We ran HSE06 on S at the O position neighboring an interstitial Cu atom in monoclinic hafnia (P21/c, no. 14) (charge +2, spin 1/2, on the O site with 3 Hf at a mean 2.08 Å, about C1 symmetry, nucleus: Cu with 3 O at 1.91 to 1.95 Å, 1 S at 2.25 Å and 2 Hf at 2.60 to 2.61 Å, part of the defect and with the most spin) (remark: transition-metal guests' couplings missed their lab check; much of the isotropic part may be the PAW potential's error; the orbital term is left out, and may be large) and found that its principal ⁶³Cu hyperfine value (smallest in size) is -105 MHz, its principal ⁶³Cu hyperfine value (middle in size) is -179 MHz, its principal ⁶³Cu hyperfine value (largest in size) is -831 MHz and its core-polarization part of the isotropic ⁶³Cu hyperfine coupling is -170 MHz.